Hf2Ni4ZnIn(10-10) surface (space group P-3m1), 3.6 Å film by hybrid DFT (HSE06) => electronic DOS in a window of about ±0.2 eV centered on the Fermi energy 0.540 states/eV per atom
Ca2AgGaN (space group P2_1/m) by MACE-MPA-0 (machine-learned potential) (remark: without LO-TO splitting) => top zone-centre optical mode 466 cm⁻¹
La2Ti2SiO9 (space group C2/m), Ca_La defect (19-fold site), 1 in 4 by DFT (PBEsol) => a-axis lattice constant 16.98 Å, unit-cell edge length b 5.718 Å, lattice parameter c 7.620 Å, avg. dopant–NN distance 2.218 Å, change in average atomic volume -0.561 %
FeIr2Ni8(001) surface (space group C2/m), 10.9 Å film by HISS (remark: doubtful: it includes the strain energy of another functional's geometry) => surface energy per unit area 1.91 J/m^2
Hf5ZrC4N2 (space group P3m1), P substituting for C (site 1 of 4), 1 in 16 by vdW-DF2 (remark: doubtful: it includes the strain energy of another functional's geometry) => ΔE_sub 1.98 eV
L12 CrPt3, Pd_Cr defect, 1 in 8 by HSE12s => electronic DOS in a window of about ±0.4 eV centered on the Fermi energy 0.681 states/eV per atom, spin polarization near EF 13.87 %, net spin magnetic moment per cell 32.21 μ_B, maximum local spin moment 3.677 μ_B
AgCd2AlTe4 (space group I-42m) by DFT (PBEsol) => E_form -0.34 eV per atom
WCo (space group R-3m), (11-20) surface, 8.0 Å film by DFT (r2SCAN) => surface energy per unit area 2.73 J/m^2
WMoS2Se2 (space group Pmn2_1), vanadium-on-tungsten substitution, 1 in 4 by MACE-MPA-0 (machine-learned potential) (remark: doubtful: it includes the strain energy of another functional's geometry) => ΔE_sub -0.08 eV
Ir2Rh7(11-20) surface (space group P-31m), 4.6 Å film by hybrid DFT (HSE06) (remark: doubtful: it includes the strain energy of another functional's geometry) => surface energy per unit area 2.71 J/m^2
Nb2CP(11-20) surface (space group P6_3/mmc), 8.2 Å film by DFT (PBEsol) => electronic DOS in a window of about ±0.2 eV centered on the Fermi energy 0.620 states/eV per atom
GdMnO3(100) surface (space group Pnma), 11.1 Å film by DFT (PBEsol) (remark: not the ground state) => surface energy per unit area 1.06 J/m^2